Computed values

cyclo[C(CHCH3)CHCHCHCH] adsorbed on Co/Si-terminated CoSi2(110) by r2SCAN+rVV10//rev-vdW-DF2 (remark: the same calculation in rev-vdW-DF2 missed its lab check) -> adsorption energy ΔE_ads (exothermic negative) -2.59 eV, E_f (vs. CH4(g), H2(g)) 6.75 eV
CF2 on α-cristobalite SiO2(101) with 4.9 Si-H/nm², not dissociated, surface concentration 0.61E14 cm-2 by RPBE-D3//r2SCAN+rVV10 (remark: not checked against measurements; at best metastable, as a reacted form is lower in r2SCAN+rVV10) -> adsorbate binding energy Eb (more negative = stronger binding) -0.11 eV
CF2/m-ZrO2(001) (clean surface), not dissociated, surface concentration 0.93E14 cm-2 by rev-vdW-DF2//r2SCAN+rVV10 (remark: not checked against measurements; the surface is metastable, as it has a lower form; at best metastable, as a reacted form is lower in r2SCAN+rVV10; a bond of the surface opens) -> adsorbate binding energy Eb (more negative = stronger binding) -0.78 eV
AlMe2(OiPr) adsorbed on Si(100)-(2×1), with one NH2 and one H on each dimer, and every NH2 on the same side of the row, not dissociated, surface concentration 0.85E14 cm-2 by rev-vdW-DF2//r2SCAN+rVV10 (remark: not checked against measurements; counts from the monomer, though the vapour can be largely dimers) -> adsorbate binding energy Eb (more negative = stronger binding) -1.43 eV
MoO2(acac)2 adsorbed on Mo(110) precovered with 4.6 O per nm², 1.75 nm² cell, acac: acetylacetonate by RPBE//rev-vdW-DF2 (remark: the same calculation in rev-vdW-DF2 missed its lab check on clean surfaces) -> adsorption energy ΔE_ads (exothermic negative) -2.01 eV
NO adsorbed on Ru(0001) precovered with 1.3 dmpd per nm², 1.59 nm² cell, dmpd: 2,4-dimethylpentadienyl by rev-vdW-DF2 (remark: this method missed its lab check on clean surfaces) -> adsorption energy ΔE_ads (exothermic negative) -3.04 eV
chd adsorbed on Ir(111) precovered with 2.5 Me-amd per nm², 1.61 nm² cell, Me-amd: N,N'-dimethylacetamidinate, chd: 1,3-cyclohexadiene by RPBE//rev-vdW-DF2 (remark: the same calculation in rev-vdW-DF2 missed its lab check on clean surfaces) -> adsorption energy ΔE_ads (exothermic negative) 0.97 eV
SiH2(NHtBu)2 adsorbed on bare hexagonal La2O3(0001), not dissociated, surface concentration 0.83E14 cm-2 by ωB97M-V//r2SCAN+rVV10 (remark: not checked against measurements) -> adsorbate binding energy Eb (more negative = stronger binding) -1.84 eV
GaMe3 adsorbed on bare amorphous HfO2, not dissociated, surface concentration 0.84E14 cm-2 by ωB97M-V//r2SCAN+rVV10 (remark: not checked against measurements; one small patch, and a learned potential made the glass) -> adsorbate binding energy Eb (more negative = stronger binding) -1.83 eV
WF6 adsorbed on (2×2)-reconstructed GaAs(100) ending in As-S pairs, not dissociated, surface concentration 0.78E14 cm-2 by rev-vdW-DF2//r2SCAN+rVV10 (remark: not checked against measurements; the gap nearly closes, so it's sensitive to the cell and method) -> adsorbate binding energy Eb (more negative = stronger binding) -0.35 eV
Al(C2H5)3 adsorbed on Al-terminated γ-TiAl(110) precovered with 2.9 CH3CH(CH3)O per nm², surface cell area 1.37 nm² by r2SCAN+rVV10//rev-vdW-DF2 (remark: the same calculation in rev-vdW-DF2 missed its lab check on clean surfaces; it may split as it lands; the slab's lower magnetic state isn't used) -> adsorption energy ΔE_ads (exothermic negative) -1.15 eV
adsorbed Al(CH3CH(CH2)CH3)Cl2 on the mixed Al–Ru-terminated (110) facet of RuAl by r2SCAN+rVV10//rev-vdW-DF2 (remark: the same calculation in rev-vdW-DF2 missed its lab check; the slab's lower magnetic state isn't used) -> adsorption energy ΔE_ads (exothermic negative) -2.90 eV, formation energy referenced to solid Al and gas-phase CH4, HCl and H2 -2.26 eV
GaMe3 adsorbed on a free monolayer of MoSe2, not dissociated, surface concentration 0.66E14 cm-2 by RPBE-D3//r2SCAN+rVV10 (remark: not checked against measurements) -> adsorbate binding energy Eb (more negative = stronger binding) -0.57 eV
SiH3CH3 adsorbed on Si-terminated tetragonal MoSi2(112) precovered with 4.0 N(CH3)2 per nm², surface cell area 1.24 nm² by rev-vdW-DF2 (remark: this method missed its lab check on clean surfaces) -> adsorption energy ΔE_ads (exothermic negative) -0.29 eV, adsorption energy relative to that on the clean surface (positive = destabilized) 0.02 eV
Al(CH3)3 adsorbate on Rh(111) predosed with 1.3 hfac per square nanometre, 1.57 nm² cell, hfac: hexafluoroacetylacetonate by rev-vdW-DF2 (remark: this method missed its lab check on clean surfaces; an adsorbed state may be short-lived) -> adsorption energy ΔE_ads (exothermic negative) -2.39 eV
SiI2 adsorbed on Si-terminated Mo3Si(110) precovered with 14.8 N per nm², surface cell area 1.35 nm² by rev-vdW-DF2 (remark: this method missed its lab check on clean surfaces; the surface itself rearranges; the layer rearranges into a lower form than its reference; the layer has a lower arrangement that the search missed; may include a further rebuilding of the surface) -> adsorption energy ΔE_ads (exothermic negative) -0.67 eV